Calculations on Na2AlGaS4 (I-4) with PBEsol (remark: without LO-TO splitting) yield a highest zone-center phonon of 447 cm-1.
With WC, we obtain for Al3 Ni4 W1 (I4/mmm, tetragonal) a density of states within about 0.2 eV of the Fermi level of 0.525 states/eV per atom.
Calculations on Ag1 Au3 Zn4 (R-3m, rhombohedral) (+1.12% [0001]/[11-20] shear strain) with r2SCAN (remark: without LO-TO splitting) yield a highest zone-center phonon of 159 cm-1.
With r2SCAN, we obtain for ordered GaP0.5Sb0.5 (Pmn21, orthorhombic) a lowest optical phonon at the zone centre (negative if imaginary) of 38.54 cm⁻¹, a mean lattice thermal conductivity at 300 K of 23.01 W/(m K) and a mean lattice thermal conductivity at 300 K with a single isotope of each element of 23.70 W/(m K).
With r2SCAN+rVV10, we obtain for Cr1 O2 Sn1 (P63/mmc, hexagonal) (+0.75% (11-20) biaxial strain) a density of states within about 0.2 eV of the Fermi level of 0.101 states/eV per atom, a spin polarisation near the Fermi level of 4.72 %, a largest spin moment on one atom of 2.624 μB, an energy relative to the unstrained cell of 1.230 meV/atom and a mean in-plane stress, positive in tension of 2.101 GPa.
Calculations on Al1 Ga1 N3 Sc1 (I4mm, tetragonal) with PET-MAD-S 1.6+D3(BJ) (machine-learned potential) yield a formation energy of -1.31 eV/atom.
With Stillinger-Weber (force field), we obtain for ordered Cd0.375Zn0.625S0.75Se0.25 (P3m1, trigonal) (remark: without LO-TO splitting) a highest zone-center phonon of 451 cm-1.
With LDA, we obtain for InGa3NP2As (Pmm2) (+3% biaxial strain in the (001) plane, other dimensions held) an energy relative to the unstrained cell of 21.01 meV/atom and a mean in-plane stress, positive in tension of 5.511 GPa.